Simulation summary

formula  space group  functional  remark  formation energy [eV/atom]
SrBaHfVO6  F-43m, No. 216  DFT (LDA)  doubtful: it includes the strain energy of another functional's geometry  -3.62
BaPt2Sb2  I4/mmm  SG4  -  -0.71
InAl3SbAs3  P1, No. 1  DFT (LDA)  doubtful: it includes the strain energy of another functional's geometry  -0.30
Pt2NiCuAl6  Amm2, No. 38  LAK  doubtful: it includes the strain energy of another functional's geometry  -0.59
PtNi2  P-3m1, No. 164  MACE-MPA-0 (machine-learned potential)  -  0.01
Mg2MnN3  P-1, No. 2  DFT-PBEsol  doubtful  -0.61
Ca3La6BC2Sn3  C2/m, No. 12  MACE-MPA-0 (machine-learned potential)  -  -0.43
IrNiZn6  Pmm2, No. 25  DFT-HSE06  -  -0.22